First-principles data

Sc2MoO6 (scandium molybdenum oxide) [P42/mnm, No. 136] | r²SCAN+rVV10 | enthalpy of formation -3.12 eV per atom
NaLaTiO4 [P4/nmm] | HSE06 | enthalpy of formation -3.09 eV per atom